Calculated properties

* the Al vacancy on Al/Ru-terminated Os2Al3-type Ru2Al3(103), ideal cut, lowest-energy termination: RPBE (remark: not checked against measurements; uses lower magnetic states in which it wasn't relaxed) effective formation energy at 300 °C relative to the stoichiometric bulk crystal 0.79 eV
* the Lu vacancy on Lu-terminated C15 Al2Lu(100), ideal cut, lowest-energy termination: RPBE (remark: not checked against measurements; this ideal face wouldn't be stable in equilibrium) effective formation energy at 300 °C relative to the stoichiometric bulk crystal -0.12 eV
* Cu adatom on (20-1)-oriented C2/m CuAl with a mixed Al/Cu top layer, lowest-energy p(1×1) displacement pattern found for the top atoms, Miller indices for β = 125°: RPBE (remark: not checked against measurements; this form of the face wouldn't be stable in equilibrium) effective formation energy at 300 °C relative to the stoichiometric bulk crystal 0.52 eV
* Cu3Al [Pmmn], Cu on Al's site paired with one Al vacancy, axes labelled so that a is shorter than b: r²SCAN (remark: this method missed its lab check on diffusion in compounds; its lowest form is Cu vacancy plus 2 × Cu on Al's site) effective defect formation energy in the stoichiometric compound at 300 °C 1.66 eV
* zirconium monosilicide [Cmcm], Si on Zr's site paired with one Zr vacancy: r²SCAN (remark: this method missed its lab check on diffusion in compounds) effective defect formation energy in the stoichiometric compound at 300 °C 5.32 eV
* silicon vacancy on the silicon-terminated (101) face of NiSi in the MnP structure, surface reconstructed within the as-cleaved cell, lowest-energy structure found: RPBE (remark: not checked against measurements; this form of the face wouldn't be stable in equilibrium) effective formation energy at 300 °C relative to the stoichiometric bulk crystal 0.50 eV
* niobium trialuminide [I4/mmm], interstitial Al (Al_{i}), D0₂₂ phase: PBEsol (remark: not checked against measurements) effective defect formation energy in the stoichiometric compound at 300 °C 3.78 eV
* zirconium vacancy on the zirconium-terminated (110) face of Zr2Si in the CuAl2 structure, bulk-truncated surface, most stable termination: RPBE (remark: not checked against measurements; uses lower magnetic states in which it wasn't relaxed; this ideal face wouldn't be stable in equilibrium) effective formation energy at 300 °C relative to the stoichiometric bulk crystal 0.63 eV
* Rh adatom on Rh-terminated Pnma Rh2Si(100), bulk-truncated surface, most stable termination: r²SCAN (remark: not checked against measurements) effective formation energy at 300 °C relative to the stoichiometric bulk crystal 0.49 eV
* Ti adatom on Al-terminated L10 TiAl(100), bulk-truncated surface, most stable termination: PBEsol (remark: not checked against measurements; uses lower magnetic states in which it wasn't relaxed) effective formation energy at 300 °C relative to the stoichiometric bulk crystal 0.77 eV
* rhodium aluminide [Pm-3m], Rh on Al's site paired with one Al vacancy: RPBE (remark: the same calculation in r2SCAN missed its lab check on diffusion in compounds) effective defect formation energy in the stoichiometric compound at 300 °C 3.23 eV
* Lu adatom on L12 Al3Lu(111) (Al/Lu-terminated), bulk-terminated surface: RPBE (remark: not checked against measurements; this ideal face wouldn't be stable in equilibrium) effective formation energy at 300 °C relative to the stoichiometric bulk crystal 1.20 eV